Simulation summary

| Formula | Case | Method | Remark | Result |
|---|---|---|---|---|
| gas-phase AsH₃⁺ formation via e⁻ + GaCl₂(AsH₃) → GaCl₂ + AsH₃⁺ + 2e⁻ | - | CCSD(T)//ωB97X-D3(BJ) | not checked against measurements | thermodynamic threshold energy at 0 K 10.02 eV |
| formation of PtO(CH₃)₂ and N₂ from Pt(CH₃)₂ and N₂O by gas-phase O-atom transfer | - | ωB97M-V//ωB97X-D3(BJ) | this method missed its lab check on activation energies | activation enthalpy at 298 K relative to the separated reactants on the singlet surface 106.0 kJ/mol |
| Si(001)-(2×1):H surface (termination intact outside the sites involved) | band of the Si-Cl stretch of Cl bonded to Si (mixed with the motion of the slab's own bonds; one mode per cell) at the reacting site after the step BCl3(g) → BCl2* + Cl* (at the two atoms of one dimer (bare Si and bare Si)), slab model with a cell area of 2.4 nm² | r2SCAN+rVV10 | the product may have lower forms | harmonic vibrational frequency 524 cm-1 |
| H⁻ formation from gaseous SiHFCl by electron-induced ion-pair dissociation, leaving SiFCl⁺ | - | CCSD(T)//ωB97X-D3(BJ) | not checked against measurements | thermodynamic threshold energy at 0 K 11.26 eV |